According to r2SCAN+rVV10//rev-vdW-DF2, atomic I adsorbate/Cu(111) system (remark: the same calculation in rev-vdW-DF2 missed its lab check on binding energies) has a Gibbs free energy change on adsorption (harmonic) at 200 °C and 10 Pa of -2.14 eV, a Gibbs free energy change on adsorption (harmonic) at 300 °C and 10 Pa of -1.94 eV and a Gibbs free energy change on adsorption (harmonic) at 400 °C and 10 Pa of -1.74 eV.
According to rev-vdW-DF2, cyclo[CH2CH2CH2CHCH] adsorbed on Si-terminated C49-TiSi2(021) (axes a < c < b) (remark: this method missed its lab check on binding energies) has a Gibbs free energy change on adsorption (harmonic) at 200 °C and 10 Pa of 0.11 eV, a Gibbs free energy change on adsorption (harmonic) at 300 °C and 10 Pa of 0.39 eV and a Gibbs free energy change on adsorption (harmonic) at 400 °C and 10 Pa of 0.67 eV.
According to optB88-vdW//rev-vdW-DF2, Rh(EtCp)(cod) adsorbed on Rh(211) (cod: 1,5-cyclooctadiene) (remark: the same calculation in rev-vdW-DF2 missed its lab check on binding energies; some starts fell apart, so it may be short-lived) has a Gibbs free energy change on adsorption (harmonic) at 200 °C and 10 Pa of -1.81 eV, a Gibbs free energy change on adsorption (harmonic) at 300 °C and 10 Pa of -1.50 eV and a Gibbs free energy change on adsorption (harmonic) at 400 °C and 10 Pa of -1.20 eV.
According to r2SCAN+rVV10//rev-vdW-DF2, CH3CH2CH3(ads) on Al3Sc(111) with Al/Sc termination (remark: the same calculation in rev-vdW-DF2 missed its lab check on binding energies) has a Gibbs free energy change on adsorption (harmonic) at 200 °C and 10 Pa of 0.69 eV, a Gibbs free energy change on adsorption (harmonic) at 300 °C and 10 Pa of 0.91 eV and a Gibbs free energy change on adsorption (harmonic) at 400 °C and 10 Pa of 1.12 eV.
According to RPBE//rev-vdW-DF2, the MoO2Br2 adsorbate on the Si termination of hexagonal MoSi2(10-11) (remark: the same calculation in rev-vdW-DF2 missed its lab check on binding energies) has a Gibbs free energy change on adsorption (harmonic) at 200 °C and 10 Pa of -0.15 eV, a Gibbs free energy change on adsorption (harmonic) at 300 °C and 10 Pa of 0.14 eV and a Gibbs free energy change on adsorption (harmonic) at 400 °C and 10 Pa of 0.43 eV.
According to rev-vdW-DF2, PhMe adsorbed on Mo(110) (remark: this method missed its lab check on binding energies) has a Gibbs free energy change on adsorption (harmonic) at 200 °C and 10 Pa of -1.22 eV, a Gibbs free energy change on adsorption (harmonic) at 300 °C and 10 Pa of -0.93 eV and a Gibbs free energy change on adsorption (harmonic) at 400 °C and 10 Pa of -0.64 eV.
According to optB88-vdW//rev-vdW-DF2, ZnF2 adsorbed on the Ru(0001) surface (remark: the same calculation in rev-vdW-DF2 missed its lab check on binding energies) has a Gibbs free energy change on adsorption (harmonic) at 200 °C and 10 Pa of -0.73 eV, a Gibbs free energy change on adsorption (harmonic) at 300 °C and 10 Pa of -0.50 eV and a Gibbs free energy change on adsorption (harmonic) at 400 °C and 10 Pa of -0.27 eV.
At the r2SCAN+rVV10//rev-vdW-DF2 level, Si-terminated IrSi(011) slab (axes b < a < c) carrying adsorbed SiCl3F (remark: the same calculation in rev-vdW-DF2 missed its lab check on binding energies) shows a Gibbs free energy change on adsorption (harmonic) at 200 °C and 10 Pa of 0.70 eV, a Gibbs free energy change on adsorption (harmonic) at 300 °C and 10 Pa of 0.94 eV and a Gibbs free energy change on adsorption (harmonic) at 400 °C and 10 Pa of 1.17 eV.
According to RPBE//rev-vdW-DF2, H2O(ads) on CoSi(100) with Co/Si termination (remark: the same calculation in rev-vdW-DF2 missed its lab check on binding energies) has a Gibbs free energy change on adsorption (harmonic) at 200 °C and 10 Pa of 0.82 eV, a Gibbs free energy change on adsorption (harmonic) at 300 °C and 10 Pa of 1.04 eV and a Gibbs free energy change on adsorption (harmonic) at 400 °C and 10 Pa of 1.25 eV.
At the rev-vdW-DF2 level, TiBr3 adsorbed on the Al-terminated (110) surface of γ-TiAl (remark: this method missed its lab check on binding energies) shows a Gibbs free energy change on adsorption (harmonic) at 200 °C and 10 Pa of -1.45 eV, a Gibbs free energy change on adsorption (harmonic) at 300 °C and 10 Pa of -1.17 eV and a Gibbs free energy change on adsorption (harmonic) at 400 °C and 10 Pa of -0.90 eV.
According to rev-vdW-DF2, CH3F/t-WSi2(112) (Si-terminated) (remark: this method missed its lab check on binding energies) has a Gibbs free energy change on adsorption (harmonic) at 200 °C and 10 Pa of 0.75 eV, a Gibbs free energy change on adsorption (harmonic) at 300 °C and 10 Pa of 0.94 eV and a Gibbs free energy change on adsorption (harmonic) at 400 °C and 10 Pa of 1.12 eV.
At the r2SCAN+rVV10//rev-vdW-DF2 level, Al(CH3CH(CH2)CH3)2(acac) adsorbed on Al-terminated RuAl(100) (acac: acetylacetonate) (remark: the same calculation in rev-vdW-DF2 missed its lab check on binding energies) shows a Gibbs free energy change on adsorption (harmonic) at 200 °C and 10 Pa of -1.27 eV, a Gibbs free energy change on adsorption (harmonic) at 300 °C and 10 Pa of -0.92 eV and a Gibbs free energy change on adsorption (harmonic) at 400 °C and 10 Pa of -0.57 eV.
At the optB88-vdW//rev-vdW-DF2 level, Ir(CH2CHCH2)(CO)3 adsorbed on the Ir(211) surface (remark: the same calculation in rev-vdW-DF2 missed its lab check on binding energies; some starts fell apart, so it may be short-lived) shows a Gibbs free energy change on adsorption (harmonic) at 200 °C and 10 Pa of -2.30 eV, a Gibbs free energy change on adsorption (harmonic) at 300 °C and 10 Pa of -1.97 eV and a Gibbs free energy change on adsorption (harmonic) at 400 °C and 10 Pa of -1.64 eV.
According to RPBE//rev-vdW-DF2, Al(CH3CH(CH2)CH3)F2 adsorbed on Al/Ir-terminated IrAl(110) (remark: the same calculation in rev-vdW-DF2 missed its lab check on binding energies) has a Gibbs free energy change on adsorption (harmonic) at 200 °C and 10 Pa of 0.25 eV, a Gibbs free energy change on adsorption (harmonic) at 300 °C and 10 Pa of 0.55 eV and a Gibbs free energy change on adsorption (harmonic) at 400 °C and 10 Pa of 0.83 eV.
At the r2SCAN+rVV10//rev-vdW-DF2 level, CH3Cl(ads) on RhAl(110) with Al/Rh termination (remark: the same calculation in rev-vdW-DF2 missed its lab check on binding energies) shows a Gibbs free energy change on adsorption (harmonic) at 200 °C and 10 Pa of 0.49 eV, a Gibbs free energy change on adsorption (harmonic) at 300 °C and 10 Pa of 0.70 eV and a Gibbs free energy change on adsorption (harmonic) at 400 °C and 10 Pa of 0.91 eV.
According to rev-vdW-DF2, HN(CH3)2 adsorbed on Ni(111) (remark: this method missed its lab check on binding energies) has a Gibbs free energy change on adsorption (harmonic) at 200 °C and 10 Pa of 0.11 eV, a Gibbs free energy change on adsorption (harmonic) at 300 °C and 10 Pa of 0.37 eV and a Gibbs free energy change on adsorption (harmonic) at 400 °C and 10 Pa of 0.62 eV.